Calculated properties

r²SCAN+U+rVV10 gives NaFe2(SO3)2(OH)·H2O (P-1) an average volume per atom of 11 Å^3/atom.

r²SCAN+rVV10 gives Hg(PF6)Cl (C2) an average volume per atom of 14 Å^3/atom.

r²SCAN+U predicts that NiCuF4 (#65) has an average volume per atom of 11 Å^3/atom.

r²SCAN+rVV10 gives C15H16N2O (#9) an average volume per atom of 8 Å^3/atom.

r²SCAN+rVV10 predicts that Bi2SeI (R-3m) has an average volume per atom of 35 Å^3/atom.

r²SCAN predicts that Ga2Ru3Sc3B (#189) has an average volume per atom of 15 Å^3/atom.

r²SCAN+rVV10 predicts that Ag2Tl2GeTe4 (#42) has an average volume per atom of 30 Å^3/atom.

r²SCAN gives Sc6P2S3 (C2/m) an average volume per atom of 19 Å^3/atom.

r²SCAN+rVV10 predicts that Sn2InAcBr8 (#2) has an average volume per atom of 37 Å^3/atom.

r²SCAN gives PtCaP (#198) an average volume per atom of 20 Å^3/atom.

r²SCAN gives Sc4SbAs3 (Cmmm) an average volume per atom of 22 Å^3/atom.

r²SCAN gives Ba3Br2F4 (#139) an average volume per atom of 24 Å^3/atom.